With DFT (r2SCAN), we obtain for IrPt6Rh [P-6m2] a lattice constant a of 5.464 Å, a unit-cell parameter c of 4.658 Å, a D_calc of 20.21 g/cm^3, a nearest-neighbor distance averaged over all atoms of 2.715 Å, a shortest Rh nearest-neighbour distance of 2.732 Å and a longest Rh bond length in the first coordination shell of 2.808 Å.